## Zn2Hg3CdSe6 (space group Cm)
DFT-PBEsol results
cell volume per atom: 26.5 Å³/atom

## Sc2PBi (space group P63/mmc), biaxially strained by +1.5% in the (11-20) plane
hybrid DFT (HSE06) results
cell volume per atom: 22.9 Å³/atom

## GaNiV (space group I4mm)
DFT-PBEsol results
cell volume per atom: 12.3 Å³/atom

## SnSi6C2Ge5 (space group R3m)
hybrid DFT (HSE06) results
cell volume per atom: 18.9 Å³/atom

## SnCa3Se4 (space group Cmmm)
DFT-PBEsol results
cell volume per atom: 25.9 Å³/atom

## CaAl2C2 (space group P-3m1)
optPBE-vdW results
cell volume per atom: 13.2 Å³/atom

## Ca2VO3 (space group Immm), +0.8% uniaxial strain along [010]
DFT (r2SCAN) results
cell volume per atom: 12.3 Å³/atom

## AlInPAs (space group R3m), biaxially strained by +1% in the (0001) plane
DFT (r2SCAN) results
cell volume per atom: 24.6 Å³/atom